Computed values

C4N5S3 (space group #2) (at 4.5 GPa) was studied in HSE06+D3(BJ), where its density of states within about 0.4 eV of the Fermi energy equals 0.113 states/eV per atom.